{"compound": "Ru adatom on Hf(0001)", "method": "PBEsol", "distance to the closest Hf atom at the energetically most favorable site [angstrom]": 2.47, "adatom z coordinate at its ground-state site, with the clean surface's topmost atom at z = 0 [angstrom]": 1.70, "adatom spin moment magnitude (Hirshfeld) at the preferred adsorption site [μ_B]": 0.00}